Computed values

r²SCAN run on MgScHf2N4 (Imma, No. 74) finished: spectral position of the reflectivity minimum = 600 nm, reflectance at the dip = 2 %
r²SCAN run on Sc6PTe3Se2 (C2/m, No. 12) finished: spectral position of the reflectivity minimum = 480 nm, reflectance at the dip = 24 %
r²SCAN run on LiPt2CdH (P4/mmm, No. 123) finished: spectral position of the reflectivity minimum = 700 nm, reflectance at the dip = 45 %
r²SCAN+rVV10 run on BaLaCu2Sb2 (P-3m1, No. 164) finished: spectral position of the reflectivity minimum = 420 nm, reflectance at the dip = 35 %
r²SCAN run on Sc2NiAuC (P4/mmm) finished: spectral position of the reflectivity minimum = 650 nm, reflectance at the dip = 45 %
r²SCAN run on Nb2InB (R-3m, No. 166) finished: spectral position of the reflectivity minimum = 520 nm, reflectance at the dip = 49 %
r²SCAN run on ErRhIn (P-62m, No. 189) finished: spectral position of the reflectivity minimum = 560 nm, reflectance at the dip = 45 %
r²SCAN run on CuAgAu2 (P4/mmm, No. 123) finished: spectral position of the reflectivity minimum = 440 nm, reflectance at the dip = 41 %
r²SCAN run on MgSn3 (Pm-3m, No. 221) finished: spectral position of the reflectivity minimum = 510 nm, reflectance at the dip = 79 %
r²SCAN run on CaCrNiP2 (I-4m2, No. 119) finished: spectral position of the reflectivity minimum = 400 nm, reflectance at the dip = 33 %
r²SCAN run on Sc6CSe3S2 (C2/m, No. 12) finished: spectral position of the reflectivity minimum = 530 nm, reflectance at the dip = 18 %
r²SCAN run on CaPdGa2Al4 (P4/mmm, No. 123) finished: spectral position of the reflectivity minimum = 570 nm, reflectance at the dip = 46 %
r²SCAN run on Cr2FeZnN (P4/mmm) finished: spectral position of the reflectivity minimum = 490 nm, reflectance at the dip = 42 %
r²SCAN run on ZrNi4B4 (P4_2/nmc, No. 137) finished: spectral position of the reflectivity minimum = 740 nm, reflectance at the dip = 52 %
r²SCAN run on Ti3Cu3O (Fd-3m) finished: spectral position of the reflectivity minimum = 390 nm, reflectance at the dip = 47 %
r²SCAN run on Sr2Pd5Sb2 (P4/mmm) finished: spectral position of the reflectivity minimum = 690 nm, reflectance at the dip = 37 %
r²SCAN run on WFe2Ir (I-4m2, No. 119) finished: spectral position of the reflectivity minimum = 610 nm, reflectance at the dip = 57 %
r²SCAN run on Sc4PS3 (I4/mmm, No. 139) finished: spectral position of the reflectivity minimum = 520 nm, reflectance at the dip = 9 %
r²SCAN run on PrOs4As12 (Im-3) finished: spectral position of the reflectivity minimum = 530 nm, reflectance at the dip = 43 %
r²SCAN run on Y3S4 (I4/mmm, No. 139) finished: spectral position of the reflectivity minimum = 710 nm, reflectance at the dip = 5 %
r²SCAN run on RhAl2 (I4/mmm) finished: spectral position of the reflectivity minimum = 510 nm, reflectance at the dip = 39 %
r²SCAN run on HfTi2Ni (P4/mmm, No. 123) finished: spectral position of the reflectivity minimum = 470 nm, reflectance at the dip = 46 %
r²SCAN run on NbPd3Pt4 (I4/mmm, No. 139) finished: spectral position of the reflectivity minimum = 470 nm, reflectance at the dip = 59 %
r²SCAN run on HoB6 (Pm-3m, No. 221) finished: spectral position of the reflectivity minimum = 610 nm, reflectance at the dip = 4 %
r²SCAN run on LaCoRuGe2 (I-4m2) finished: spectral position of the reflectivity minimum = 410 nm, reflectance at the dip = 37 %
r²SCAN run on LiEu4B3N6 (Im-3m, No. 229) finished: spectral position of the reflectivity minimum = 510 nm, reflectance at the dip = 7 %
r²SCAN run on Ba4Mg3Au (P4/mmm, No. 123) finished: spectral position of the reflectivity minimum = 720 nm, reflectance at the dip = 41 %
r²SCAN run on Ti2Rh2In3 (R-3m) finished: spectral position of the reflectivity minimum = 410 nm, reflectance at the dip = 46 %
r²SCAN run on CsAuGa2 (Cmcm, No. 63) finished: spectral position of the reflectivity minimum = 490 nm, reflectance at the dip = 37 %
r²SCAN run on Sc8Ru2Pt (Imm2) finished: spectral position of the reflectivity minimum = 460 nm, reflectance at the dip = 46 %
r²SCAN run on Hf4GeC2As (P-6m2) finished: spectral position of the reflectivity minimum = 400 nm, reflectance at the dip = 40 %
r²SCAN+rVV10 run on Au2SnTe3 (Imm2, No. 44) finished: spectral position of the reflectivity minimum = 650 nm, reflectance at the dip = 34 %